DFT results

With r²SCAN, we obtain for the C_i–S_Cu defect pair in Cu [Fm-3m] (108-site cell, 3.43 Å separation, no common host neighbours, C with 6 Cu neighbours) (remark: not checked against measurements) a pair binding energy (positive when binding is favorable) of 0.095 eV.